crystal & system & method & remark & N$_{contacts}$/A for O(film)–Ru(electrode) [per nm²] & shortest O(film)–Ru(electrode) distance [Å] & average O(film)–Ru(electrode) contact distance [Å] & N$_{contacts}$/A for Zr(film)–O(electrode) [per nm²] & shortest Zr(film)–O(electrode) distance [Å] & average Zr(film)–O(electrode) contact distance [Å] \\
\hline
(001)-oriented polar orthorhombic Hf$_{0.5}$Zr$_{0.5}$O$_2$ (space group Pca2_1) between short-circuited oxygen-terminated RuO$_2$(100) electrodes & 8 cation planes thick, ordered alloy, rutile RuO2 strained to fit the film, abrupt single-domain model, polarization counted from cubic fluorite, with 1/2 O removed and 1/2 F added for each outermost cation at its top interface, polarized toward the top interface, at the interface that the polarization points toward & r2SCAN+rVV10 & not checked against measurements; an electrode reconstructed; the film reconstructed here & 3.8 & 2.01 & 2.07 & 7.6 & 2.03 & 2.16 \\